Computed values

Calculations on monoclinic Ag$_{2}$Au$_{4}$HgInMg$_{4}$ (space group P2/m, no. 10) with r2SCAN+SOC yield a density of states within about 0.4 eV of the Fermi level of 0.245 states/eV per atom.